{"formula": "Cr at the Σ5 (310)[001] symmetric tilt grain boundary in fcc Cu", "case": "one solute atom per 0.81 nm²", "xc": "DFT (PBEsol)", "remark": "only its sign in r2SCAN was checked against measurements", "Δ(2γ_int) per solute atom in the Rice-Wang model, solute at its most stable site on either fracture surface (negative = embrittling) [eV]": 0.61}
{"formula": "YAl₃N₄", "sg": "No. 8", "case": "Pt-for-Al substitution (Pt(Al)), atomically ordered alloy, substitution at the 2a Wyckoff site, 4 neighbouring N atoms, average site–N distance 1.95 Å", "xc": "HSE06 hybrid DFT", "minimum Pt–N interatomic distance in charge state 0 [Å]": 1.98, "Pt displacement from the ideal lattice site, charge state 0 [Å]": 0.29, "minimum Pt–N interatomic distance in charge state -1 [Å]": 1.98, "Pt displacement from the ideal lattice site, charge state -1 [Å]": 0.62, "minimum Pt–N interatomic distance in charge state -2 [Å]": 2.09, "Pt displacement from the ideal lattice site, charge state -2 [Å]": 0.70}
{"formula": "otherwise H-covered Si(110)", "case": "band of the bend of OH bonded to Si (mixed with the Si-O stretch of OH bonded to Si; motion of the slab's own bonds; one mode per cell) at the reacting site after the step H2O(g) → OH* + H* (at two bonded surface atoms (bare Si and bare Si)), 1.3 nm² cell", "xc": "DFT (PBEsol)", "remark": "the product may have lower forms", "harmonic vibrational frequency [1/cm]": 877}
{"formula": "beta-Ga2O3", "sg": "C2/m", "case": "Zn on Ga's site next to a vacancy of O, charge +1, on the O site with 3 Ga at 1.84 to 1.94 Å and the Ga site with 4 O at 1.84 to 1.87 Å, atom: Zn with 3 O at 1.84 to 1.86 Å, part of the defect", "xc": "r2SCAN ΔSCF", "remark": "such values missed their lab check, which had only other elements", "Zn 2p core-level shift with respect to Zn_Ga in the -1 charge state [eV]": 1.69, "initial-state contribution to the Zn 2p core-level shift relative to substitutional Zn on the Ga site in charge state -1 [eV]": 2.16, "final-state component of the Zn 2p CLS (vs. Zn_Ga with q = -1) [eV]": -0.47}
{"formula": "bixbyite Y₂O₃", "case": "vacancy-H pair (Va(Y)–Hᵢ), charge -1, spin 1/2, on the Y site with 6 O at a mean 2.28 Å, about C1 symmetry, nucleus: O with 4 Y at 2.28 to 2.35 Å, 2.81 Å from the atom with the most spin", "xc": "r2SCAN on HSE06 geometries", "remark": "this charge is never the stable one; in a test radical the isotropic part was over 25% off the all-electron value", "isotropic hyperfine parameter a for ¹⁷O [MHz]": -18.1, "¹⁷O anisotropic hfi parameter (A∥ − a)/2 [MHz]": -14.9}
{"formula": "TiSi", "sg": "No. 62", "case": "Sn-for-Si substitution (Sn(Si))", "xc": "RPBE on r2SCAN geometries", "remark": "not checked against measurements", "solution energy of Sn relative to bulk Sn and bulk Si [eV]": 1.95}
{"formula": "polar orthorhombic (Pca21) HfO2 with V on 12.5% of the cation sites and N on 6.25% of the anion sites", "case": "stress-free, one quasi-random Hf28V4O60N4 cell, single domain, axis 1 the long one and 3 along the polarization as counted from fluorite", "xc": "DFT-LDA", "remark": "not checked against measurements", "piezoelectric tensor component e33 [C/m²]": -2.65, "piezoelectric tensor component e31 [C/m²]": -4.43, "piezoelectric tensor component e32 [C/m²]": -2.97, "piezoelectric tensor component e15 [C/m²]": -0.70, "piezoelectric tensor component e24 [C/m²]": 0.52}
{"formula": "amorphous In-Ga-Zn oxide (In:Ga:Zn = 2:1:3)", "case": "Ga atom (bonded to 4 O at 1.83 to 1.87 Å) (the lower in coupling of 2 such), defect-free, quenched sample 4", "xc": "r2SCAN meta-GGA", "remark": "such values missed their lab check; a learned potential made the glass", "⁷¹Ga QCC (C_Q) [MHz]": 5.2, "EFG tensor asymmetry": 0.74}
{"formula": "Ti2N", "sg": "P42/mnm", "case": "dissolved Zn, rich limits set by the pure elements or spontaneous vacancies, ignoring other compounds", "xc": "RPBE on r2SCAN geometries", "remark": "the same calculation in r2SCAN missed its lab check", "equilibrium E_a for Ti-vacancy-assisted diffusion from the ground-state site, Ti-rich [eV]": 5.29, "equilibrium activation energy for diffusion by the Ti vacancy mechanism, relative to its most stable site (N-rich limit) [eV]": 3.51}
{"formula": "low-cristobalite SiO₂(101) (single-silanol coverage: 4.9 nm⁻²)", "case": "band of the symmetric C-H stretch of CH3 bonded to Si (3 modes per cell) at the reacting site before the step O-SiMe3* + Si2Cl6 → O-Si(SiCl3)Cl2* + SiMe3Cl (earlier: SiMe3(NMe2) binds at O-H and loses NMe2 as HNMe2; SiCl3 = trichlorosilyl), 1.6 nm² surface cell", "xc": "DFT (PBEsol)", "mean internuclear distance r of the bonds taking part in the stretch [Å]": 1.104}
{"formula": "amorphous In-Zn oxide (In:Zn = 2:1)", "case": "O atom (neighbours Zn at 1.97 Å (which has 4 O), In at 2.15 Å (4 O), In at 2.22 Å (6 O), In at 2.34 Å (6 O); 2.69 Å from the defect) at an O vacancy (charge +2; the missing O was bonded to 3 In; nearest metals In at 2.0 Å, In at 2.5 Å, In at 3.4 Å, In at 3.5 Å and In at 3.7 Å)", "xc": "r2SCAN with half a core hole", "remark": "such values missed their lab check; a learned potential made the glass", "change in oxygen K-edge X-ray absorption onset energy from that of the same atom without the defect [eV]": -0.88, "defect-induced shift of the same atom's O K-edge absorption centroid [eV]": -0.10}
{"formula": "amorphous In-Zn oxide (In:Zn = 1:2)", "case": "Zn atom (bonded to 4 O at 1.93 to 2.00 Å), defect-free, quenched sample 4", "xc": "r2SCAN meta-GGA", "remark": "such values missed their lab check; a learned potential made the glass", "C_Q (e²qQ/h) of ⁶⁷Zn [MHz]": -14.1, "EFG tensor asymmetry": 0.64}